DFT results

a 6-atom Pd cluster on monolayer 1T-PtSe2 (lowest form found, unreacted with the surface) was studied in r2SCAN+rVV10 (remark: this method missed its lab check; rests on an intact structure that is metastable against reacting with the surface), where its E$_b$/n relative to isolated adatoms (positive = attractive) equals 0.40 eV, its detachment energy of one atom to an isolated adatom equals 0.62 eV, its E$_{bind}$ per atom, free-atom reference (positive = stable) equals 3.11 eV, its dissociation energy into adsorbed 4-atom and 2-atom clusters equals 0.92 eV and its dissociation energy into adsorbed 3-atom and 3-atom clusters equals 0.90 eV.